Computed values

Zn7In11Sn7P25 (P1, no. 1) by HSE → calculated direct gap Eg^dir 1.48 eV
K2PtSiS4 (I4/mcm) by r²SCAN → calculated direct gap Eg^dir 2.12 eV
LiVN2 (Pna21) by HSE → calculated direct gap Eg^dir 2.75 eV, volumetric mass density 3.21 g/cm^3
Nb2SeI6 (Cc, no. 9) by HSE → calculated direct gap Eg^dir 1.28 eV
Cs2NbSF5 (I4mm, no. 107) by r2SCANh → calculated direct gap Eg^dir 4.14 eV, volumetric mass density 3.68 g/cm^3, E_compound − E_competing phases 23 meV atom⁻¹
La2Ta4O13 (I4/mmm, no. 139) by r²SCAN → calculated direct gap Eg^dir 2.00 eV
Cs3As (Fm-3m) by HSE → calculated direct gap Eg^dir 1.79 eV
YAP (YAlO3) by HSE → calculated direct gap Eg^dir 7.45 eV, volumetric mass density 5.37 g/cm^3, E_compound − E_competing phases 7 meV atom⁻¹ [measured: density = 5.35 g/cm³ (orthorhombic, single crystal, undoped)]
Na2GdBiTe4 (Cccm, no. 66) by r2SCAN+rVV10 → calculated direct gap Eg^dir 1.83 eV
Rb2GeBr6 (Fm-3m, no. 225) by r²SCAN → calculated direct gap Eg^dir 1.04 eV
LiMnAs (P4/nmm, no. 129) by GGA-PBE → calculated direct gap Eg^dir 0.69 eV
Cs3Lu2Zn2Cl13 (C2, no. 5) by HSE → calculated direct gap Eg^dir 5.69 eV
TaSeS (P63mc) by r2SCAN+rVV10 → calculated direct gap Eg^dir 0.24 eV
PbBe3O4 (P-62c, no. 190) by HSE → calculated direct gap Eg^dir 4.48 eV
fluoborite (Mg3(BO3)F3) by HSE → calculated direct gap Eg^dir 7.66 eV
Rb2NaTlF6 (Fm-3m) by HSE → calculated direct gap Eg^dir 5.70 eV, volumetric mass density 4.87 g/cm^3, E_compound − E_competing phases -25 meV atom⁻¹